* orthorhombic Hf3SiO (Cmcm, no. 63), 6 GPa: PET-MAD-S 1.6 (machine-learned potential) atomic volume 15.2 A^3/atom